First-principles data

Crystal & Case & Method & Remark & Dissociation energy (T = 0 K) [eV] \\
\hline
NbOF$_{2}$⁺ → NbOF⁺ + F (gas phase) & - & ωB97M-V//ωB97X-D3(BJ) & not checked against measurements & 5.45 \\
gas-phase dissociation n-C4F9⁺ → CF3CF2CF2CF⁺ (rearranged) + F & parent molecule: nonafluorobutyl radical & ωB97M-V//ωB97X-D3(BJ) & not checked against measurements & 5.31 \\
dissociation of SiF(NCO)⁻ into Si(NCO)⁻ and F in the gas phase & - & ωB97M-V//ωB97X-D3(BJ) & not checked against measurements & 5.93 \\
gas-phase dissociation Ir(iPr-amd)(CO)2⁻ → Ir(CO)2 + iPr-amd⁻ & iPr-amd: N,N'-diisopropylacetamidinato & ωB97M-V//ωB97X-D3(BJ) & not checked against measurements & 2.56 \\
SiH(OH)⁺ → Si(OH)⁺ + H (gas phase) & - & ωB97M-V//ωB97X-D3(BJ) & not checked against measurements & 0.89 \\
gas-phase dissociation SnH2(NCMe)⁺ → SnH(NCMe)⁺ + H & NCMe: acetonitrile & ωB97M-V//ωB97X-D3(BJ) & not checked against measurements & 1.52 \\
dissociation of LaH$_{2}$(OH)⁻ into LaH(OH)⁻ and H in the gas phase & - & ωB97M-V//ωB97X-D3(BJ) & not checked against measurements & 2.84 \\
dissociation of WH$_{2}$Cl$_{3}$⁻ into WH$_{2}$Cl$_{2}$⁻ and Cl in the gas phase & - & ωB97M-V//ωB97X-D3(BJ) & not checked against measurements & 4.05 \\